First-principles data

C28H24N2O4S4 (space group P-1), at 2 GPa by HSEsol → electron effective mass m* 1.57 m_e
ordered In0.75Ga0.125Al0.125N (space group P3m1), -1.2% biaxial strain in the (0001) plane by DFT (PBEsol) → electron effective mass m* 0.05 m_e
tetragonal scheelite lutetium niobate, +1.6% biaxial strain in the (001) plane by DFT (PBEsol) → electron effective mass m* 2.03 m_e
SrBa2As2 (space group P-3m1) by DFT (PBEsol) (remark: doubtful: the gap is so narrow that the bands may be inverted) → electron effective mass m* 0.37 m_e
Mg2SiS4 (space group P-3m1), +2% uniaxial strain along [11-20], other dimensions held by SCAN+rVV10 → electron effective mass m* 0.33 m_e
Cs2ScI5 (space group P4/mmm) by DFT (r2SCAN) (remark: doubtful) → electron effective mass m* 2.62 m_e
TlAgSe (space group P4/nmm) by r²SCAN+rVV10 → electron effective mass m* 0.16 m_e
RaMgPH (space group P3m1) by DFT (r2SCAN) → electron effective mass m* 0.38 m_e
C2H2N4O12 (space group P21/c) by r²SCAN+D3(BJ) → electron effective mass m* 7.79 m_e
SnC2N2Se2 (space group P-1) by rev-vdW-DF2 → electron effective mass m* 1.18 m_e
TiSn2S3Se3 (space group R3) by MS-PBEl (remark: doubtful: the gap is so narrow that the bands may be inverted) → electron effective mass m* 0.53 m_e
Li2MgSiS4 (space group I-4), +1% biaxial strain in the (001) plane by DFT (r2SCAN) → electron effective mass m* 0.49 m_e
K2SI3Br3 (space group Fmm2), +2.4% biaxial strain in the (001) plane by r²SCAN+D3(BJ) → electron effective mass m* 0.32 m_e
PbHfSiO5 (space group C2/c), on the lattice of CaHfSiO5 by hybrid DFT (HSE06) (remark: doubtful) → electron effective mass m* 1.17 m_e
Rb2TaNbO6 (space group Imm2), +2.25% shear strain between [010] and [100] by hybrid DFT (HSE06) → electron effective mass m* 0.56 m_e
scandium niobate (ScNbO4) (space group P-4m2) by TPSS (remark: doubtful) → electron effective mass m* 0.63 m_e
tetragonal CaTiO3 (space group I4/mcm), -2.25% uniaxial strain along [001], other dimensions held by hybrid DFT (HSE06) (remark: doubtful) → electron effective mass m* 0.75 m_e
ZnIn2SnO6 (space group R3) by mBJ → electron effective mass m* 0.29 m_e
AgGa2S3I (space group Cm) by DFT (r2SCAN) → electron effective mass m* 0.24 m_e
Cd3Se2S (space group Pm) by DFT (PBEsol) → electron effective mass m* 0.07 m_e
Lu4AlSiNO8 (space group P21/c) by DFT (r2SCAN) → electron effective mass m* 0.43 m_e
MgNbVO6 (space group Cm) by hybrid DFT (HSE06) (remark: doubtful) → electron effective mass m* 2.19 m_e
ordered In0.5Ga0.5S (space group P3m1), on the lattice of InGaSe2 by DFT-LDA → electron effective mass m* 0.15 m_e
CSe2 (space group Cmce), at 3 GPa by r²SCAN+D3(BJ) → electron effective mass m* 0.72 m_e